DFT results

pyrite FeS₂ (Pa3̄) (at 10 GPa) was studied in DFT (PBEsol) (remark: doubtful: the gap is so narrow that the bands may be inverted), where its mean electron mass equals 0.32 m_e.